DFT results

2H-aluminum nitride, Zr_Al-Ca_Al pair, charge -1, spin 1/2, about Cs symmetry, nucleus: N with 4 Al at 1.92 to 1.95 Å and 1 Zr at 2.73 Å, 2.73 Å from the atom with the most spin | r2SCAN on HSE06 geometries (remark: rough, as it's sensitive to the k-mesh; in a test radical the isotropic part was over 25% off the all-electron value) | a_iso(¹⁴N): 6.93 MHz | nitrogen-14 anisotropic hyperfine parameter (A∥ − a)/2: 0.77 MHz